Crystal  System  Functional  Remark  Result
amorphous Si3N4 with 4.3 NH2 and 4.3 NH per 100 Å² of surface  reaction EtSH → SEt* + H* (by S-H scission, opening one of the surface's Si-N bonds; EtSH = ethanethiol), 1.16 nm² cell, gas at 10 Pa  transition-state theory on HSE06-D3(BJ)//r²SCAN+rVV10  r2SCAN+rVV10 missed its lab check on sticking probabilities; its edge-sharing tetrahedra may be unusually reactive; one patch of a glass that a learned potential made; the product can fall back, so it assumes a further step that takes 1 s; the slab has a lower form; with estimated vibrations  log10 of the net rate per site in s⁻¹, ignoring competing reactions (150 °C) -7.6; log10 of the net rate per site in s⁻¹, ignoring competing reactions (250 °C) -8.8; log10 of the net rate per site in s⁻¹, ignoring competing reactions (350 °C) -9.6; log10 of the net rate per site in s⁻¹, ignoring competing reactions (450 °C) -10.2
methylated a-SiO2 (SiOCH model) with 2.8 Si-CH3 and 1.4 OH per nm²  reaction O-[C3H9Si]* + Ir(acac)3 → O-Ir(acac)2* + [C3H9Si]acac (Ir(acac)3 = tris(acetylacetonato)iridium) at a full inhibitor layer of (dimethylamino)trimethylsilane (bound by SiMe3(NMe2) + H* → SiC3H9* + C2H7N; 0.7 per nm²), 1.45 nm² cell, gas at 10 Pa  transition-state theory on HSE06-D3(BJ)//r²SCAN+rVV10  not checked against measurements; crowded by its periodic images; from a constrained structure, not a true saddle; one patch of a glass that a learned potential made; the final products' energy is unknown; the slab may have a lower form; with estimated vibrations  log10 of the net rate per site in s⁻¹, ignoring competing reactions (150 °C) -45.5; log10 of the net rate per site in s⁻¹, ignoring competing reactions (250 °C) -37.7; log10 of the net rate per site in s⁻¹, ignoring competing reactions (350 °C) -32.4